Calculations on Ti4O7 [No. 1] with r²SCAN+U yield a D_calc of 4.26 g/cc and an energy above the convex hull of competing phases of 4 meV atom⁻¹. In the lab, Ti4O7 (room-temperature triclinic, P-1) shows a density of 4.32 g/cm³ (298 K, X-ray density).